Simulation summary

## Ga₂B₂As₃Sb (P3m1, No. 156), +2% isotropic strain within the (101̄0) plane
HSE06 results
density of states within about 0.2 eV of the Fermi level: 0.119 states/eV per atom
energy relative to the unstrained cell: 6.991 meV/atom
mean in-plane stress, positive in tension: 3.394 GPa

## MgSi₁₂, two-dimensional crystal
r²SCAN results
remark: doubtful
density of states within about 0.2 eV of the Fermi level: 0.256 states/eV per atom

## CuCo5 (Cmmm)
HSE06 results
remark: doubtful: the cell isn't fully relaxed
density of states within about 0.2 eV of the Fermi level: 0.311 states/eV per atom
spin polarisation near the Fermi level: -34.71 %
largest spin moment on one atom: 2.144 μB

## VPtSe₄ (C2/m, No. 12), fixed MnPtSe₄ cell
rev-vdW-DF2 results
density of states within about 0.2 eV of the Fermi level: 0.455 states/eV per atom
spin polarisation near the Fermi level: 64.96 %
largest spin moment on one atom: 1.318 μB